First-principles data

As measured, AlAs (cubic, F-43m) has a formation enthalpy of -116.3 kJ/mol, or -0.6027 eV/atom (298 K). At the DFT-PBEsol level, wurtzite AlAs shows a ΔEf of -0.43 eV per atom.